DFT results

At the r²SCAN+SOC level, rhombohedral Pt2CuIn4(11-20) (space group R-3m) (8.6-Å-thick slab) shows a work function of 4.4 eV.
At the r²SCAN level, tetragonal FeNiCu2(110) (space group P4mm) (3.5-Å-thick slab) shows a work function of 4.6 eV.
According to GGA-PBEsol, the (100) surface of DyNi2Ge2 (space group I4/mmm) (4.0 Å film) has a work function of 4.3 eV.
According to MS-B86bl, monoclinic Hf6C3N2O(100) (space group C2/m) (6.8-Å-thick slab) has a work function of 2.3 eV.
At the r²SCAN+SOC level, monoclinic Zr2Ti3Si4(010) (space group P2_1/c) (10.2-Å-thick slab) shows a work function of 3.2 eV.
According to HSE, a (11-20) film of KBaBi (about 12 Å thick, with Au for the outermost K) (remark: doubtful) has a work function of 3.1 eV.
At the HSE level, rhombohedral BaMg2Ag4Zn(11-20) (space group R-3m) (4.6-Å-thick slab) shows a work function of 3.3 eV.
At the r²SCAN+SOC level, the (001) surface of rock-salt ScAs (space group Fm-3m) (16.2 Å film) shows a work function of 4.4 eV.
At the GGA-PBEsol level, tetragonal Ti3Ge2(100) (space group P4/mbm) (6.7-Å-thick slab) shows a work function of 4.0 eV.
According to r²SCAN, rhombohedral Co2ZnSn4(10-11) (space group R-3m) (10.8-Å-thick slab) has a work function of 4.5 eV.
According to r²SCAN+SOC, hexagonal Zr2NiP2(10-10) (space group P6_3/mmc) (6.5-Å-thick slab) has a work function of 3.8 eV.
At the GGA-PBEsol level, a slab model of the (001) surface of NbNi3 (about 14 Å thick, with antimony in place of the outermost niobium) shows a work function of 4.5 eV.
At the HISS level, the (110) surface of TiCu2Al (space group Fm-3m) (8.4 Å film) shows a work function of 4.7 eV.
At the r²SCAN level, monoclinic Ti3InN(010) (space group C2/m) (8.3-Å-thick slab) shows a work function of 3.8 eV.
According to HSE, rhombohedral CuFeSb(11-20) (space group R3m) (4.1-Å-thick slab) has a work function of 4.6 eV.
According to GGA-PBEsol, the (010) surface of BaLa5Sb6 (space group C2/m) (20.8 Å film) (remark: doubtful: the cells may differ in a second way, such as a distortion that only some of them made, so their differences needn't come from the stated change) has a work function of 3.6 eV.